DFT (PBEsol) gives rutile TiO<sub>2</sub> with 1 Ti replaced by Ge in a supercell of 8 formula units (pseudomorphic (110) layer on SnO<sub>2</sub>, SG P1, ideal rutile axes a ≤ b) (remark: the same calculation in r2SCAN+rVV10 missed its lab check; for one orientation of the dopants; the cell is polar, so this may be a frozen ferroelectric's response; r2SCAN+rVV10 missed a lab check of how strain shifts anatase's soft mode; undoped rutile TiO2 comes out much too soft) a soft phonon frequency for polarization along a of 67 cm-1, a soft phonon frequency for polarization along b of 119 cm-1, a soft-mode wavenumber along c of 67 cm-1, a fraction of the a-axis ionic permittivity due to the soft mode of 0.17, a relative weight of the soft mode in the phonon part of the permittivity (E ∥ b) of 0.18 and a soft-mode share of the c-axis lattice permittivity of 0.56. DFT (PBEsol) gives perovskite-phase SrHfO<sub>3</sub> with 1 aluminum and 1 tantalum co-substituted for hafnium in every 8 formula units (stress-free P-1 structure, most stable ordering found, pseudocubic frame with a ≤ b ≤ c) (remark: the same calculation in r2SCAN+rVV10 missed its lab check) a soft phonon frequency for polarization along a of 64 cm-1, a soft phonon frequency for polarization along b of 64 cm-1, a soft-mode wavenumber along c of 64 cm-1, a fraction of the a-axis ionic permittivity due to the soft mode of 0.12, a relative weight of the soft mode in the phonon part of the permittivity (E ∥ b) of 0.23 and a soft-mode share of the c-axis lattice permittivity of 0.15. DFT (LDA) predicts that perovskite-phase SrHfO<sub>3</sub> with 1 gallium and 1 niobium co-substituted for hafnium in every 8 formula units (stress-free P-1 structure, most stable ordering found, pseudocubic frame with a ≤ b ≤ c) (remark: the same calculation in r2SCAN+rVV10 missed its lab check) has a soft phonon frequency for polarization along a of 184 cm-1, a soft phonon frequency for polarization along b of 184 cm-1, a soft-mode wavenumber along c of 82 cm-1, a fraction of the a-axis ionic permittivity due to the soft mode of 0.10, a relative weight of the soft mode in the phonon part of the permittivity (E ∥ b) of 0.15 and a soft-mode share of the c-axis lattice permittivity of 0.10. DFT (LDA) predicts that a rutile cell of 8 TiO<sub>2</sub> formula units in which 2 In and 2 Ta occupy Ti sites (lowest arrangement found, stress-free, space group Ima2, the ideal rutile cell's axes a ≤ b) (remark: the same calculation in r2SCAN+rVV10 missed its lab check; undoped rutile TiO2 comes out much too soft) has a soft phonon frequency for polarization along a of 101 cm-1, a soft phonon frequency for polarization along b of 101 cm-1, a soft-mode wavenumber along c of 56 cm-1, a fraction of the a-axis ionic permittivity due to the soft mode of 0.44, a relative weight of the soft mode in the phonon part of the permittivity (E ∥ b) of 0.44 and a soft-mode share of the c-axis lattice permittivity of 0.11. DFT (PBEsol) gives Hf-doped anatase TiO<sub>2</sub> (1 Hf replacing Ti per 8 f.u.) ((001) film coherently strained by -2% in plane, P-42m, crystal frame of undistorted anatase with a ≤ b) (remark: the same calculation in r2SCAN+rVV10 missed its lab check; its symmetry isn't settled; r2SCAN+rVV10 missed a lab check of how strain shifts anatase's soft mode) a soft phonon frequency for polarization along a of 136 cm-1, a soft phonon frequency for polarization along b of 136 cm-1, a soft-mode wavenumber along c of 287 cm-1, a fraction of the a-axis ionic permittivity due to the soft mode of 0.11, a relative weight of the soft mode in the phonon part of the permittivity (E ∥ b) of 0.11 and a soft-mode share of the c-axis lattice permittivity of 0.43. DFT (PBEsol) predicts that perovskite-phase SrTiO<sub>3</sub> with Ba occupying 1 of the Sr sites in 4 formula units ((001) layer biaxially strained by -1%, P4mm space group, pseudocubic a axis no longer than b) (remark: the same calculation in r2SCAN+rVV10 missed its lab check; for one orientation of the dopants; the cell is polar, so this may be a frozen ferroelectric's response; its symmetry isn't settled; r2SCAN+rVV10 missed a lab check of how strain shifts anatase's soft mode; omits the quantum motion that keeps real SrTiO3 non-polar) has a soft phonon frequency for polarization along a of 45 cm-1, a soft phonon frequency for polarization along b of 45 cm-1, a soft-mode wavenumber along c of 123 cm-1, a fraction of the a-axis ionic permittivity due to the soft mode of 0.17, a relative weight of the soft mode in the phonon part of the permittivity (E ∥ b) of 0.17 and a soft-mode share of the c-axis lattice permittivity of 0.14. DFT (LDA) predicts that Ruddlesden-Popper Sr<sub>2</sub>TiO<sub>4</sub> with 2 Sr replaced by La and 2 Ti replaced by Sc per 4 formula units (lowest arrangement found, stress-free, space group Pc, the ideal Ruddlesden-Popper cell's axes a ≤ b) (remark: the same calculation in r2SCAN+rVV10 missed its lab check) has a soft phonon frequency for polarization along a of 155 cm-1, a soft phonon frequency for polarization along b of 155 cm-1, a soft-mode wavenumber along c of 210 cm-1, a fraction of the a-axis ionic permittivity due to the soft mode of 0.18, a relative weight of the soft mode in the phonon part of the permittivity (E ∥ b) of 0.18 and a soft-mode share of the c-axis lattice permittivity of 0.28. r2SCAN+rVV10 predicts that an anatase TiO<sub>2</sub> supercell of 16 formula units with 4 Ti replaced by Al and 2 O vacancies (lowest-energy arrangement identified, zero stress, space group P-1, ideal anatase cell setting with a ≤ b) (remark: this method missed its lab check; a lower form of the anatase cell exists) has a soft phonon frequency for polarization along a of 317 cm-1, a soft phonon frequency for polarization along b of 326 cm-1, a soft-mode wavenumber along c of 458 cm-1, a fraction of the a-axis ionic permittivity due to the soft mode of 0.12, a relative weight of the soft mode in the phonon part of the permittivity (E ∥ b) of 0.19 and a soft-mode share of the c-axis lattice permittivity of 0.22. DFT (PBEsol) gives perovskite CaTiO3 with 7 Sn for Ti in 8 formula units (one quasi-random cell, stress-free, space group P-1, pseudocubic axes a ≤ b ≤ c) (remark: the same calculation in r2SCAN+rVV10 missed its lab check) a soft phonon frequency for polarization along a of 107 cm-1, a soft phonon frequency for polarization along b of 199 cm-1, a soft-mode wavenumber along c of 284 cm-1, a fraction of the a-axis ionic permittivity due to the soft mode of 0.37, a relative weight of the soft mode in the phonon part of the permittivity (E ∥ b) of 0.13 and a soft-mode share of the c-axis lattice permittivity of 0.19. r2SCAN+rVV10 gives perovskite-phase SrHfO<sub>3</sub> with Mg occupying 1 of the Sr sites in 8 formula units (stress-free, space group Pm, pseudocubic axes a ≤ b ≤ c) (remark: this method missed its lab check) a soft phonon frequency for polarization along a of 255 cm-1, a soft phonon frequency for polarization along b of 187 cm-1, a soft-mode wavenumber along c of 195 cm-1, a fraction of the a-axis ionic permittivity due to the soft mode of 0.13, a relative weight of the soft mode in the phonon part of the permittivity (E ∥ b) of 0.13 and a soft-mode share of the c-axis lattice permittivity of 0.22. DFT (PBEsol) predicts that a rutile cell of 8 TiO<sub>2</sub> formula units in which 1 In and 1 Sb occupy Ti sites (most stable configuration found, cell and ions fully relaxed, Cm symmetry, ideal rutile axes (a ≤ b)) (remark: the same calculation in r2SCAN+rVV10 missed its lab check; the cell is polar, so this may be a frozen ferroelectric's response; undoped rutile TiO2 comes out much too soft) has a soft phonon frequency for polarization along a of 77 cm-1, a soft phonon frequency for polarization along b of 77 cm-1, a soft-mode wavenumber along c of 77 cm-1, a fraction of the a-axis ionic permittivity due to the soft mode of 0.14, a relative weight of the soft mode in the phonon part of the permittivity (E ∥ b) of 0.14 and a soft-mode share of the c-axis lattice permittivity of 0.51. DFT (LDA) predicts that Hf-doped anatase TiO<sub>2</sub> (3 Hf replacing Ti per 8 f.u.) (single quasirandom supercell with P2 symmetry at zero stress, a ≤ b along the ideal anatase axes) (remark: the same calculation in r2SCAN+rVV10 missed its lab check) has a soft phonon frequency for polarization along a of 41 cm-1, a soft phonon frequency for polarization along b of 41 cm-1, a soft-mode wavenumber along c of 287 cm-1, a fraction of the a-axis ionic permittivity due to the soft mode of 0.12, a relative weight of the soft mode in the phonon part of the permittivity (E ∥ b) of 0.12 and a soft-mode share of the c-axis lattice permittivity of 0.28. DFT (LDA) predicts that rutile-phase TiO<sub>2</sub> containing 2 La in place of Ti and 1 vacant O site per 8 formula units (lowest in energy of the arrangements tried, relaxed to σ<sub>ij</sub> = 0, P1 space group, indexed on the ideal rutile cell with a ≤ b) (remark: the same calculation in r2SCAN+rVV10 missed its lab check; the rutile cell is probably only metastable; the rutile cell is partly reconstructed; undoped rutile TiO2 comes out much too soft) has a soft phonon frequency for polarization along a of 180 cm-1, a soft phonon frequency for polarization along b of 227 cm-1, a soft-mode wavenumber along c of 355 cm-1, a fraction of the a-axis ionic permittivity due to the soft mode of 0.14, a relative weight of the soft mode in the phonon part of the permittivity (E ∥ b) of 0.14 and a soft-mode share of the c-axis lattice permittivity of 0.13. r2SCAN+rVV10 gives TiO<sub>2</sub> in the rutile structure ((111) film at -3% biaxial strain, space group Cm, the ideal rutile cell's axes a ≤ b) (remark: this method missed its lab check; functionals disagree on how polar it is; the cell is polar, so this may be a frozen ferroelectric's response; r2SCAN+rVV10 missed a lab check of how strain shifts anatase's soft mode; undoped rutile TiO2 comes out much too soft) a soft phonon frequency for polarization along a of 62 cm-1, a soft phonon frequency for polarization along b of 62 cm-1, a soft-mode wavenumber along c of 62 cm-1, a fraction of the a-axis ionic permittivity due to the soft mode of 0.61, a relative weight of the soft mode in the phonon part of the permittivity (E ∥ b) of 0.61 and a soft-mode share of the c-axis lattice permittivity of 0.59. DFT (PBEsol) gives a periodic stack of TiO<sub>2</sub> and HfO<sub>2</sub> (100) layers sharing one rutile lattice (layers 5 and 1 cation planes thick, unstressed P2 cell, in the ideal rutile frame) (remark: the same calculation in r2SCAN+rVV10 missed its lab check; the rutile cell can't hold a distortion that may lower it; functionals disagree on whether it's polar; the cell is polar, so this may be a frozen ferroelectric's response; undoped rutile TiO2 comes out much too soft) a soft phonon frequency for polarization along a of 140 cm-1, a soft phonon frequency for polarization along b of 150 cm-1, a soft-mode wavenumber along c of 162 cm-1, a fraction of the a-axis ionic permittivity due to the soft mode of 0.19, a relative weight of the soft mode in the phonon part of the permittivity (E ∥ b) of 0.56 and a soft-mode share of the c-axis lattice permittivity of 0.24. DFT (PBEsol) gives rutile TiO2 with 1 Sc for Ti and 1 interstitial Li in 8 formula units (lowest arrangement found, stress-free, space group P1, the ideal rutile cell's axes a ≤ b) (remark: the same calculation in r2SCAN+rVV10 missed its lab check; functionals disagree on whether it's polar; the cell is polar, so this may be a frozen ferroelectric's response; undoped rutile TiO2 comes out much too soft) a soft phonon frequency for polarization along a of 50 cm-1, a soft phonon frequency for polarization along b of 50 cm-1, a soft-mode wavenumber along c of 111 cm-1, a fraction of the a-axis ionic permittivity due to the soft mode of 0.36, a relative weight of the soft mode in the phonon part of the permittivity (E ∥ b) of 0.19 and a soft-mode share of the c-axis lattice permittivity of 0.36.